Computed values

H-adsorbed Ir(111) (θ = 11.8 H/nm², initially adsorbate-free surface), 0.76 nm² cell by r2SCAN+rVV10 (remark: from a provisional projection) → ICOHP_avg,after of retained Ir–Ir back bonds for surface Ir coordinated by 1 added H -1.43 eV